At the MS0 level, AgAuIn$_{2}$Ni (P3m1) (-1% uniaxial deformation along [11$\bar{2}$0]) shows a mean density of states in a window of roughly ±0.2 eV centred on E$_{F}$ of 0.472 states/eV per atom.

According to rev-vdW-DF2, F$_{8}$HfSn$_{2}$ (C2/m) (+1.5% equibiaxial strain in (001)) has a lattice parameter a of 10.37 Å, a unit-cell parameter b of 7.736 Å, a ρ of 4.999 g/cm3, a mean nearest-neighbor separation of 2.074 Å, a shortest Hf nearest-neighbour distance of 1.995 Å and a first-shell Hf bond distance (max.) of 2.017 Å.

At the r2SCAN meta-GGA level, Ag$_{5}$AsSc (P4/mmm) shows a calculated VBM–CBM gap of 0.00 eV.

At the LC-ωPBE level, AgGeRhS$_{4}$ (Imma) shows a calculated VBM–CBM gap of 5.90 eV.

At the PET-OMat-S (machine-learned potential) level, P$_{2}$PdPtTm$_{2}$ (P$\bar{4}$m2) shows a C44 of 39.91 GPa, an isotropic Poisson ratio (VRH) of 0.350, a longitudinal acoustic velocity (polycrystalline average) of 3.919 km s⁻¹, an aggregate shear-wave velocity V$_{S}$ of 1.882 km s⁻¹ and an elastic-constant Debye temperature T$_{D}$ of 231.8 K.

At the HSE06 hybrid DFT level, AlAs$_{7}$Ga$_{6}$InSb (Cm) (-1% uniaxial deformation along [001]) shows a calculated VBM–CBM gap of 1.11 eV.

According to r²SCAN+D3(BJ), C$_{5}$H$_{4}$Br$_{2}$OS$_{2}$ (C2/c) (at 3 GPa) has a first-shell S bond distance (max.) of 1.762 Å and a ΔV/V of -13.76 %.

According to GW (G0W0 from HSE06), C$_{3}$HClTe$_{3}$ (P2$_{1}$/c) has a calculated smallest direct gap of 2.108 eV.

According to GGA-PBEsol, CdSSe$_{3}$Zn$_{3}$ (Cm) has a conduction-band effective mass of 0.10 m₀.

According to GGA-PBEsol, NbNi2 (Fd-3m) (-1.6% biaxial strain in the (001) plane) has a mean density of states in a window of roughly ±0.2 eV centred on E$_{F}$ of 1.634 states/eV per atom, an elastic strain energy of 6.828 meV/atom and an average of the two in-plane principal stresses (tension taken as positive) of -5.470 GPa.

According to GW (G0W0 from PBEsol), CaOTeZn (P6$_{3}$mc) (constrained to the SrZnOTe lattice) has a calculated VBM–CBM gap of 2.58 eV.

According to r2SCAN meta-GGA, Cr2B (I4/mcm) has a lattice parameter a of 5.106 Å, a lattice parameter c of 4.237 Å, a ρ of 6.902 g/cm3, a mean nearest-neighbor separation of 2.160 Å, a shortest B nearest-neighbour distance of 2.119 Å and a first-shell B bond distance (max.) of 2.180 Å. In the lab, it shows a = 5.18, c = 4.31 Å (Fe2B type) and a density of 6.53 g/cm³ (tetragonal).

According to MACE-MPA-0 (machine-learned potential), AlCo$_{3}$Nb$_{2}$ (P4/mmm) (+1.5% equibiaxial strain in (110)) has a volume per atom of 13.6 Å^3/atom.

At the WC level, Al$_{4}$FeIr$_{2}$ (I4/mmm) shows a calculated VBM–CBM gap of 0.00 eV.

At the DFT-LDA level, Bi$_{3}$S$_{3}$Sb (P2$_{1}$/m) ((100) in-plane biaxial strain of +2%, no out-of-plane cell relaxation) shows a conduction-band effective mass of 0.18 m₀.

At the r²SCAN+rVV10 level, Al$_{8}$CoNiRh$_{6}$ (I4/mmm) (+1.5% equibiaxial strain in (001)) shows a volume per atom of 13.0 Å^3/atom.